{"formula": "ZnEt2 adsorbed on Si0.5Ge0.5(100)-(2×1), with one H on each dimer atom", "case": "molecular adsorbate, areal density 0.82 nm⁻²", "xc": "RPA@PBEsol//r²SCAN+rVV10", "remark": "not checked against measurements; one random arrangement of the alloy; at best metastable, as a reacted form is lower in r2SCAN+rVV10", "adsorption energy, defined as E(adsorbate/surface) − E(surface) − E(free adsorbate) [eV]": -0.38}